Calculated properties

B2GP-PLYP-D3(BJ)//ωB97X-D3(BJ) gives the polar dissociation of an isolated MoH2Cl2 molecule by electron impact to isomerized MoH2Cl⁺ and Cl⁻ (remark: not checked against measurements) a minimum energy thermochemically required for the reaction at 0 K of 8.51 eV.

r2SCAN-D4//ωB97X-D3(BJ) predicts that dissociative ionization of gas-phase BiF5 by electron impact to give BiF4⁺ + F + 2e⁻ (remark: not checked against measurements) has a minimum energy thermochemically required for the reaction at 0 K of 13.90 eV.

a collision-limit estimate on CCSD(T)//PBE0-D3(BJ) gives the gas-phase reaction [LaCl3]2 → 2 LaCl3 (remark: not checked against measurements) a common logarithm of an upper bound on the high-pressure-limit rate constant in s⁻¹ at 200 °C of -3.6, a common logarithm of an upper bound on the high-pressure-limit rate constant in s⁻¹ at 300 °C of 0.4 and a common logarithm of an upper bound on the high-pressure-limit rate constant in s⁻¹ at 400 °C of 3.2.

r2SCAN-D4//ωB97X-D3(BJ) predicts that the gas-phase dissociative ionization e⁻ + TiCl4(PMe3) → TiCl3(PMe3) + Cl⁺ + 2 e⁻ (remark: not checked against measurements) has a minimum energy thermochemically required for the reaction at 0 K of 16.61 eV.

r2SCAN on r2SCAN+rVV10 geometries predicts that an unsupported 8-cation-layer HfO2 (-101) slab cleaved from the monoclinic P21/c phase (both in-plane lattice parameters strained by +3%, bare faces) (remark: not checked against measurements) has a γ_surf (mean of both faces, relative to the equally strained crystal) of 1.46 J/m^2, an energy difference ΔE relative to the undeformed monoclinic (P21/c) bulk crystal of 487.6 meV per cation, a ΔE_bulk of the parent crystal at the same strain vs. the strain-free m-phase (P21/c) of 67.8 meV per cation and an absolute electrostatic potential energy difference between the vacuum regions on either side of the slab of 0.00 eV.

DFT-r2SCAN gives an O atom (bonded to 1 In, 1 Ga and 1 Zn; 2.87 Å from the defect) at an O vacancy holding one H (charge -1; as H on metal; the missing O was bonded to 2 In and 1 Ga; nearest metals Ga at 1.7 Å, In at 1.9 Å, Ga at 3.3 Å, Zn at 3.6 Å and In at 3.7 Å) in a-InGaZnO4 at a low density of 4.75 g/cm³ (remark: such values missed their lab check; a learned potential made the glass; it may ionize in a larger cell; metals trap two of the electrons, and in HSE06 such forms are almost never as stable as charge +1) a ¹⁷O C_Q of 4.97 MHz and an EFG tensor asymmetry of 0.44.

r2SCAN on r2SCAN+rVV10 geometries gives an N atom (bonded to 2 C and Hf; one of 2 alike) of intact adsorbed HfCp(NMe2)3 on O-precovered Ru(0001) (0.25 ML, hcp sites, 2×2) (θ = 0.99 nm⁻²) (remark: the hole is probably overscreened in this small cell) a Bader charge of N with the core hole (hole charge included) of -1.18 e and a change in adsorbate Bader electron population from the ground state to the core-hole state (overestimates electron transfer) of 0.59.

r2SCAN+rVV10 gives Me2AlCl on bare RuO2(110) (molecular adsorption, coverage 0.85 nm⁻²) (remark: partly dissociated, with a bond stretched by over 18%; the slab's magnetism is unchecked; the slab's magnetism is probably much exaggerated; at best metastable, as a reacted form is lower in r2SCAN+rVV10) a shortest Cl(adsorbate)-Ru(surface) bond length of 2.36 Å, a shortest C(adsorbate)-Ru(surface) bond length of 2.25 Å, a shortest Al(adsorbate)-O(surface) bond length of 1.88 Å, a maximum change in Al–Cl bond length upon adsorption of 0.458 Å, a maximum change in Al–C bond length upon adsorption of 0.179 Å and a maximum change in C–H bond length upon adsorption of 0.010 Å.

CCSD(T)//ωB97X-D3(BJ) predicts that the dissociation of an isolated InH(OH)2 molecule into In(OH)2 and H⁻ upon capture of a free electron (remark: not checked against measurements) has a minimum energy thermochemically required for the reaction at 0 K of 2.21 eV.

DFT-r2SCAN gives a Zn atom (neighbours O at 1.92, 1.93, 1.97 and 2.02 Å; nearest metal Ga at 2.93 Å; 4.9 Å from the defect) at an O vacancy holding one H (charge 0; as H on metal; the missing O was bonded to 2 Ga and 1 Zn; nearest metals Ga at 1.9 Å, Ga at 1.9 Å, Zn at 2.0 Å, Ga at 3.6 Å and Ga at 3.6 Å) in gallium zinc oxide (amorphous, 1 Ga per 1 Zn) (remark: a learned potential made the glass; it may ionize in a larger cell; this form is never the stable one in HSE06) a s contribution to the local spin moment in the PAW sphere of 0.004 electrons, a spin-up minus spin-down p occupancy of the atom's PAW sphere of 0.003 electrons and a d spin density integrated over the atom's PAW sphere of 0.002 electrons.

PBEsol on r2SCAN geometries predicts that slip by 1/2[1-10] on (111) in gallium monoarsenide in F-43m, #216 (shuffle-set slip, 10×10²⁰ valence-band holes per cubic centimeter) (remark: not checked against measurements) has an unstable SFE with both in-plane and out-of-plane relaxation of 1022 mJ/m².

DFT-r2SCAN gives a pair made of hydrogen at an interstitial site and magnesium on the aluminum site in theta-aluminium oxide (lowest-energy configuration for each charge state) (remark: the pair may not be bound; not checked against measurements) a (0/2-) CTL above the VBM of 4.08 eV, a dε(0/-2)/dP, referenced to the VBM of 15 meV/GPa and a pressure coefficient of E_C − ε(0/-2) of 30 meV/GPa.

r2SCAN+rVV10 gives Si(111), H-capped at every top Si atom, with I in place of 0.9 H per nm² (periodic surface cell, 1.15 nm² in area) (remark: this method missed its lab check on level shifts) a ΔE_vac vs. the unmodified surface (referenced to the potential deep in the slab) of 0.17 eV.

DFT-r2SCAN predicts that ZrIrSi in Pnma, #62 (geometry optimized at the r²SCAN level, axis convention b < a < c) has a specific Sharvin conductance, (001) plane of 0.434 ×10¹⁵ S/m², a specific Sharvin conductance, (100) plane of 0.337 ×10¹⁵ S/m², a specific Sharvin conductance, (010) plane of 0.431 ×10¹⁵ S/m², a specific Sharvin conductance, (110) plane of 0.394 ×10¹⁵ S/m², a specific Sharvin conductance, (101) plane of 0.407 ×10¹⁵ S/m² and a specific Sharvin conductance, (011) plane of 0.443 ×10¹⁵ S/m².

r2SCAN-D4/SMD//B3LYP-D4 with 12 explicit outer waters predicts that the aqueous half-reaction [CuBr(H2O)4]⁺ + e⁻ ⇌ [CuBr(H2O)3] + H2O (remark: the method's mean absolute error on like measurements is 0.30 V) has an E°_red (vs. SHE) of 0.16 V.

transition-state theory on ωB97M-V//r2SCAN+rVV10 predicts that H2 adsorbed on a full inhibitor layer of butyl(dimethylamino)dimethylsilane (bound by SiMe2(nBu)(NMe2) + H* → SiC6H15* + C2H7N; 0.7 per nm²) on methyl-functionalized amorphous SiO2 (model of SiOCH) with 2.8 Si-CH3/nm² and 1.4 OH/nm² (1.45 nm² periodic slab, gas held at 10 Pa) (remark: r2SCAN+rVV10 missed its lab check on layers' densities and losses; one patch of a glass that a learned potential made; the slab may have a lower form) has a base-10 logarithm of the equilibrium fractional coverage of the intact adsorbate at 250 °C, without reactions of -5.9.